Simulation summary

InN (P63mc) with Te on 6.25% of the N sites (2.0×10²¹ cm⁻³), periodic array of neutral dopants, at the undoped r2SCAN lattice, no spin-orbit coupling; HSE06 on r2SCAN geometries (remark: this method missed its lab check); rise of the absorption edge (undoped host with as many electrons in rigid bands) 2.386 eV; optical effective mass (undoped host with as many electrons in rigid bands) 0.522 m_e; unscreened plasma energy (undoped host with as many electrons in rigid bands) 2.30 eV